r2SCAN run on Al1 Gd3 S7 Zn1 (space group P6_3) finished: distance to the next valence band of its spin = 0.00 eV
r2SCAN run on Ba3 Ca1 Np2 O9 (space group C2/m) finished: distance to the next valence band of its spin = 0.58 eV